Simulation summary

1. pristine W(110), reaction [C5H7O2]* + Hf(MeCp)2Me(OMe) → Me* + [C5H7O2]Hf(MeCp)2(OMe)* (Hf(MeCp)2Me(OMe) = methoxo(methyl)bis(methylcyclopentadienyl)hafnium) at a full inhibitor layer of acetylacetone (enol) (bound by Hacac → C5H7O2* + ½ H2; 2.7 per nm²), lateral cell area: 1.48 nm²: r2SCAN+rVV10 (remark: an unconfirmed saddle) Bader charge of the reacting W atom at the transition state 0.30 e, Bader charge of the reacting O atom at the transition state -1.24 e, Bader charge of the reacting Hf atom at the transition state 2.30 e, Bader charge of the reacting C atom at the transition state -0.47 e
2. bare Mo(110), bis(ethylcyclopentadienyl)ruthenium adsorbed on a full inhibitor layer of acetic acid (bound by AcOH → C2H3O* + O* + ½ H2; 3.9 per nm²), 1.54 nm² cell: rev-vdW-DF2//r2SCAN+rVV10 (remark: not checked against measurements) molecular adsorption energy (negative if bound) -0.88 eV
3. polar orthorhombic (Pca21) Hf0.25Zr0.75O2 with uncompensated vacancies on 6.25% of the O sites, stress-free, one quasi-random Zr24Hf8O60 cell, single domain, axis 1 the long one and 3 along the polarization as counted from fluorite: PBEsol (remark: not checked against measurements) piezoelectric constant e33 -2.06 C/m², piezoelectric constant e31 -1.25 C/m², piezoelectric constant e32 -1.63 C/m², piezoelectric constant e15 -0.22 C/m², piezoelectric constant e24 0.68 C/m²
4. phosphosilicate glass (P/Si molar ratio 0.125, simulated as Si$_{32}$P$_4$O$_{74}$), one HF molecule, bottleneck of one cell, ring = 7 Si + 2 P + 9 O, d(bottleneck center–nearest atom) = 2.3 Å in the unperturbed host, guest–host d$_{min}$ = 1.70 Å for H···O: transition-state theory on r2SCAN+rVV10 (remark: not checked against measurements; the glass is a bond-switching model; uncertain by an order of magnitude or more; a real film may be far more permeable) log10 of the permeability in mol/(m s Pa) (that cell's, dilute gas, 200 °C) -14.2, log10 of the permeability in mol/(m s Pa) (that cell's, dilute gas, 400 °C) -14.3, log10 of the permeability in mol/(m s Pa) (that cell's, dilute gas, 900 °C) -14.4
5. AlEt3 adsorbed on Si(110), with one H on each top Si atom, 0.80 intact molecules per nm²: r2SCAN+rVV10 net Bader charge on the adsorbate -0.01 e, vacuum level shift on adsorption 0.16 eV
6. Ru (P6$_3$/mmc, No. 194), substitutional Ga atom: r²SCAN relaxation volume (216-site supercell) 1.0 Å³, distance from the defect atom to the nearest Ru atom 2.67 Å, Bader charge of the Ga defect atom 0.43 e
7. amorphous phase of In-Ga-Zn-O with 1:3:2 cation stoichiometry, Ga atom (bonded to 4 O; to 5 O without the defect; 2.32 Å from the defect) at an O vacancy (charge +2; the missing O was bonded to 3 Ga; nearest metals Ga at 2.3 Å, Ga at 2.6 Å, Ga at 2.8 Å, Ga at 2.8 Å and Zn at 2.9 Å): HSE06 on r2SCAN geometries (remark: such values missed their lab check; a learned potential made the glass) quadrupole coupling C_Q of ⁷¹Ga 22.6 MHz
8. the gas-phase dissociation C2H5Cl⁻ (in loosely held pieces) → CH2ClCH2 + H⁻, parent molecule: chloroethane: ωB97M-V//ωB97X-D3(BJ) (remark: not checked against measurements) dissociation energy at 0 K 3.70 eV
9. amorphous Si$_3$N$_4$ surface with 4.3 NH$_2$ nm⁻² and 4.3 NH nm⁻², H2 adsorbed on a full inhibitor layer of trichloro(propyl)silane (bound by Si(nPr)Cl3 + H* → SiC3H7Cl2* + HCl; 2.6 per nm²), 1.16 nm² surface unit cell, gas-phase pressure of 10 Pa: transition-state theory on optB88-vdW//r2SCAN+rVV10 (remark: r2SCAN+rVV10 missed its lab check on layers' densities and losses; one patch of a glass that a learned potential made; the slab has a lower form) log10 of the equilibrium fractional coverage by the intact molecule, ignoring reactions (250 °C) -7.5
10. cation-codoped polar orthorhombic Hf$_{0.5}$Zr$_{0.5}$O$_2$ containing Ba (6.25% of cation sites) and Ta (12.5% of cation sites), cell and ions relaxed to zero stress, single Hf$_{13}$Zr$_{13}$Ta$_4$Ba$_2$O$_{64}$ SQS cell: r2SCAN+rVV10 (remark: not checked against measurements) lattice constant a 5.287 Å, lattice constant b 5.079 Å, lattice constant c 5.086 Å
11. reactant complex of the gas-phase oxidative addition Rh(EtCp) + HCl → RhH(EtCp)Cl, triplet multiplicity: ωB97X-D3(BJ) Cl-H distance (bond that the reaction breaks) 1.29 Å, Cl-H Mayer bond order (bond that the reaction breaks) 0.94, Rh-Cl distance (bond that the reaction forms) 2.44 Å, Rh-Cl Mayer bond order (bond that the reaction forms) 0.37, Rh-H distance (bond that the reaction forms) 3.09 Å, Rh-H Mayer bond order (bond that the reaction forms) 0.00
12. gas-phase dissociative electron attachment e⁻ + Ni(acac) → Ni⁻ + acac, acac: acetylacetonato: r2SCAN-D4//ωB97X-D3(BJ) (remark: not checked against measurements) thermochemical threshold energy at 0 K 3.15 eV
13. Ge–O scission in Ge(OH)$_3$-OH by HF$_2$⁻(aq), 3 added explicit waters, c(etchant) = 1 mol/L, along the associative path: r2SCAN-D4/SMD//B3LYP-D4 (remark: this method missed its lab check) Gibbs energy of the reactant complex relative to the separated reactants (25 °C) 1.2 kJ/mol, Gibbs energy of the first transition state relative to the separated reactants (Ge-F forms, 25 °C) 22.9 kJ/mol, Gibbs energy of the first intermediate relative to the separated reactants (adduct, 25 °C) 1.3 kJ/mol, Gibbs energy of the second transition state relative to the separated reactants (2 H transfers, 25 °C) 4.8 kJ/mol, Gibbs energy of the second intermediate relative to the separated reactants (adduct, 25 °C) 1.5 kJ/mol, Gibbs energy of the third transition state relative to the separated reactants (Ge-O breaks, 25 °C) 15.1 kJ/mol
14. the aqueous oxidation of the Ge-Si bond of Ge(SiH3)2F-SiH3 (a cluster model of SiGe) by H2O2, 3 further explicit waters, etchant at 1 mol/L, multistep oxidation: ωB97M-V/C-PCM//B3LYP-D4 (remark: this method missed its lab check; the change with temperature is unreliable; ωB97M-V's barriers for Ge and SiGe are far above those from measured etch rates) log10 of the Eyring rate per bond in s⁻¹ (80 °C, 1 mol/L of etchant) -5.0
15. amorphous InGaZnO$_4$ cooled from the melt at 3 K/ps, O atom (bonded to 2 In and 1 Ga; 3.57 Å from the defect) at an O vacancy holding two H (charge +2; as one H on metal and a hydroxyl; the missing O was bonded to 2 In and 1 Ga; nearest metals Ga at 1.9 Å, In at 2.0 Å, In at 2.3 Å, Ga at 3.3 Å and Zn at 3.6 Å): HSE06 on r2SCAN geometries (remark: such values missed their lab check; a learned potential made the glass) quadrupole coupling C_Q of ¹⁷O 4.11 MHz
16. the Σ11 (113)[1-10] symmetric tilt grain boundary in CsCl-type RhAl: r²SCAN (remark: not checked against measurements) work of separation 3.40 J/m²
17. amorphous indium gallium oxide with an atomic In:Ga ratio of 1:1, O atom (bonded to 2 In and 1 Ga; 2.93 Å from the defect) at an O vacancy (charge 0; the missing O was bonded to 3 In and 1 Ga; nearest metals Ga at 1.7 Å, In at 2.0 Å, In at 2.5 Å, In at 2.7 Å and In at 3.2 Å): LAK on r2SCAN geometries (remark: such values missed their lab check; a learned potential made the glass; it may ionize in a larger cell) quadrupole coupling C_Q of ¹⁷O 4.91 MHz
18. germanium-silicon bond oxidation reaction between HO$_2$⁻(aq) and Ge(OSiH$_3$)(SiH$_3$)$_2$-SiH$_3$ (cluster representation of SiGe with its native oxide on top), extra explicit H2O: 3, etchant: 1 mol/L, path: alternative to lowest found, mechanism: multistep oxidation: PBE0-D3(BJ)/SMD//B3LYP-D4 (remark: this method missed its lab check; the vibrations don't confirm a saddle; ωB97M-V's barriers for Ge and SiGe are far above those from measured etch rates) Gibbs energy barrier at 25 °C (largest rise from the reactants or any minimum reached first) 32.6 kJ/mol
19. atomic N adsorbed on amorphous SiO2 with 4.1 Si-CH3 per nm², adsorbate density 0.69 nm^-2: RPBE-D3//r2SCAN+rVV10 (remark: not checked against measurements; one small patch, and a learned potential made the glass; at best metastable, as a reacted form is lower in r2SCAN+rVV10; a bond of the surface opens) adsorption energy (negative if bound) -1.14 eV, adsorption energy (against half a free N2 molecule) 3.92 eV
20. isolated neutral Cs–Cs atom pair, most stable electronic state found, E = 0 for the dissociated atoms: scalar-relativistic MP2 (remark: not checked against measurements) interaction energy (1.5 Å apart) 74.95 eV, interaction energy (1.6 Å apart) 56.30 eV, interaction energy (1.8 Å apart) 30.56 eV, interaction energy (2 Å apart) 16.86 eV, interaction energy (2.2 Å apart) 9.382 eV, interaction energy (2.4 Å apart) 5.238 eV
21. bare RuAl (110) substrate, C atom (in C11H22HfN3; bonded to H and 2 C, and to Al and Ru of the surface) of reacted HfCp(NMe2)3 (split into C11H22HfN3 (on Al and Ru) and H (on Ru)), 1.00 nm⁻² coverage: RPBE ΔSCF on r2SCAN+rVV10 geometries (remark: its lab check passed, but had no case like this; other products may be lower) core-level C 1s binding energy (from the Fermi level, calibrated to one measured line) 284.42 eV
22. the fcc Ir(111) / Pd3Si-terminated Fe2P-type Pd2Si(0001) junction, listed from the bottom up, matched at 16:3 surface cells, strained by up to 1.5%, each crystal's close-packed rows turned from the last one's by 21°: r²SCAN (remark: an idealized interface) net Bader charge per area of the lower Ir -3.0 e/nm², net Bader charge per area of the upper Pd2Si 3.0 e/nm²
23. gas-phase ion-pair formation e⁻ + GaMe(dmae) → Ga(dmae)⁺ + CH3⁻ + e⁻, dmae: 2-dimethylaminoethoxo: B2GP-PLYP-D3(BJ)//ωB97X-D3(BJ) (remark: not checked against measurements) thermochemical threshold energy at 0 K 8.55 eV
24. Rh(CO)$_4$* dissociation into Rh(CO)$_3$* and CO* on O-precovered Rh(111) (4.0 O/nm²), simulation cell of 1.01 nm² in the surface plane: harmonic transition-state theory on rev-vdW-DF2 (remark: this method missed its lab check on clean surfaces' barriers; a ligand is bound by another atom than usual; the layer rearranges into a higher form than its reference, and a lower one may exist; the search may have missed a lower arrangement of the layer) log10 of the forward rate constant in s⁻¹ (200 °C) 11.2, log10 of the forward rate constant in s⁻¹ (300 °C) 11.5, log10 of the forward rate constant in s⁻¹ (400 °C) 11.7